Computed values

Crystal	Space group	System	Theory	Remark	Result
rhombohedral CsK(ClO4)2	R-3m	electrons in the conduction band	r2SCAN + SOC	-	S (300 K, doping 1e+18 cm⁻³) -420 μV/K; S (300 K, doping 1e+19 cm⁻³) -228 μV/K; S (300 K, doping 1e+20 cm⁻³) -77 μV/K
Hf3TiO8	I-42m	holes	HSE06 + SOC	-	S (300 K, doping 1e+18 cm⁻³) 649 μV/K; S (300 K, doping 1e+19 cm⁻³) 452 μV/K; S (300 K, doping 1e+20 cm⁻³) 264 μV/K; S (300 K, doping 1e+21 cm⁻³) 135 μV/K
monoclinic SrZrSiO5	C2/c	electrons in the conduction band	HSE06 + SOC	-	S (300 K, doping 1e+18 cm⁻³) -527 μV/K; S (300 K, doping 1e+19 cm⁻³) -331 μV/K; S (300 K, doping 1e+20 cm⁻³) -153 μV/K; S (300 K, doping 1e+21 cm⁻³) -59 μV/K
tetragonal ordered Mg0.25Zn0.75Te	I-42m	electrons in the conduction band	HSE06 + SOC	-	S (300 K, doping 1e+18 cm⁻³) -247 μV/K; S (300 K, doping 1e+19 cm⁻³) -90 μV/K; S (300 K, doping 1e+20 cm⁻³) -53 μV/K
beta-GaO(OH)	Pmn21	holes	r2SCAN + SOC	-	S (300 K, doping 1e+18 cm⁻³) 729 μV/K; S (300 K, doping 1e+19 cm⁻³) 531 μV/K; S (300 K, doping 1e+20 cm⁻³) 334 μV/K; S (300 K, doping 1e+21 cm⁻³) 144 μV/K
stannite copper zinc silicon sulfide	I-42m	p-type transport	HSE06 + SOC	-	S (300 K, doping 1e+18 cm⁻³) 553 μV/K; S (300 K, doping 1e+19 cm⁻³) 356 μV/K; S (300 K, doping 1e+20 cm⁻³) 175 μV/K; S (300 K, doping 1e+21 cm⁻³) 80 μV/K
TeSe3O	P1	holes	r2SCAN + SOC	The undoped crystal's own electrons and holes change the coefficient by 10 μV/K or more up to 10¹⁸ per cm³ at 900 K, and the second set's often at heavier doping and lower temperature too. Those values hang on the gap, and on giving electrons and holes the same relaxation time. r2SCAN usually makes a gap too narrow. HSE06 gives these bands a gap of 1.97 eV	S (300 K, doping 1e+18 cm⁻³) 613 μV/K; S (300 K, doping 1e+19 cm⁻³) 417 μV/K; S (300 K, doping 1e+20 cm⁻³) 231 μV/K; S (300 K, doping 1e+21 cm⁻³) 82 μV/K
CsGa7	R-3m	electrons	r2SCAN + SOC	The undoped crystal's own electrons and holes change the coefficient by 10 μV/K or more up to 10²¹ per cm³ at 300 K, up to 10²¹ at 600 K and up to 10²¹ at 900 K, and the second set's often at heavier doping and lower temperature too. Those values hang on the overlap, and on giving electrons and holes the same relaxation time. r2SCAN can close a real gap. HSE06 gives these bands no gap	S (300 K, doping 1e+18 cm⁻³) -28 μV/K; S (300 K, doping 1e+19 cm⁻³) -28 μV/K; S (300 K, doping 1e+20 cm⁻³) -27 μV/K; S (300 K, doping 1e+21 cm⁻³) -14 μV/K
Ca2Ta2O7	Fd-3m	holes	r2SCAN + SOC	-	S (300 K, doping 1e+18 cm⁻³) 697 μV/K; S (300 K, doping 1e+19 cm⁻³) 499 μV/K; S (300 K, doping 1e+20 cm⁻³) 304 μV/K; S (300 K, doping 1e+21 cm⁻³) 132 μV/K
monoclinic AgGaTeSe	Cc	p-type transport	r2SCAN + SOC	The undoped crystal's own electrons and holes change the coefficient by 10 μV/K or more up to 10¹⁸ per cm³ at 900 K, and the second set's often at heavier doping and lower temperature too. Those values hang on the gap, and on giving electrons and holes the same relaxation time. r2SCAN usually makes a gap too narrow. HSE06 gives these bands a gap of 1.20 eV	S (300 K, doping 1e+18 cm⁻³) 378 μV/K; S (300 K, doping 1e+19 cm⁻³) 201 μV/K; S (300 K, doping 1e+20 cm⁻³) 98 μV/K; S (300 K, doping 1e+21 cm⁻³) 49 μV/K
Zn2SnTe4	P-42m	electrons	HSE06 + SOC	-	S (300 K, doping 1e+18 cm⁻³) -260 μV/K; S (300 K, doping 1e+19 cm⁻³) -128 μV/K; S (300 K, doping 1e+20 cm⁻³) -43 μV/K
CsK2Sc(PO4)2	P-3m1	holes	r2SCAN + SOC	-	S (300 K, doping 1e+18 cm⁻³) 776 μV/K; S (300 K, doping 1e+19 cm⁻³) 578 μV/K; S (300 K, doping 1e+20 cm⁻³) 381 μV/K; S (300 K, doping 1e+21 cm⁻³) 190 μV/K
tetragonal cesium rubidium palladium fluoride CsRb2PdF5	P4/mbm	electrons in the conduction band	r2SCAN + SOC	The electrons are so heavy that they may hop rather than move in bands, which the calculation assumes	S (300 K, doping 1e+18 cm⁻³) -798 μV/K; S (300 K, doping 1e+19 cm⁻³) -600 μV/K; S (300 K, doping 1e+20 cm⁻³) -401 μV/K; S (300 K, doping 1e+21 cm⁻³) -195 μV/K
chalcopyrite cadmium germanium arsenide	-	p-type transport	r2SCAN + SOC	The undoped crystal's own electrons and holes change the coefficient by 10 μV/K or more up to 10¹⁹ per cm³ at 600 K and up to 10¹⁹ at 900 K, and the second set's often at heavier doping and lower temperature too. Those values, of which some even have their sign reversed, hang on the gap, and on giving electrons and holes the same relaxation time. r2SCAN usually makes a gap too narrow. HSE06 gives these bands a gap of 0.52 eV	S (300 K, doping 1e+18 cm⁻³) 300 μV/K; S (300 K, doping 1e+19 cm⁻³) 163 μV/K; S (300 K, doping 1e+20 cm⁻³) 89 μV/K; S (300 K, doping 1e+21 cm⁻³) 39 μV/K
MgScRhO4	Imma	electrons	r2SCAN + SOC	-	S (300 K, doping 1e+18 cm⁻³) -449 μV/K; S (300 K, doping 1e+19 cm⁻³) -257 μV/K; S (300 K, doping 1e+20 cm⁻³) -112 μV/K; S (300 K, doping 1e+21 cm⁻³) -66 μV/K
trigonal magnesium beryllium nitride MgBe2N2	P-3m1	electrons in the conduction band	r2SCAN + SOC	-	S (300 K, doping 1e+18 cm⁻³) -578 μV/K; S (300 K, doping 1e+19 cm⁻³) -380 μV/K; S (300 K, doping 1e+20 cm⁻³) -187 μV/K; S (300 K, doping 1e+21 cm⁻³) -46 μV/K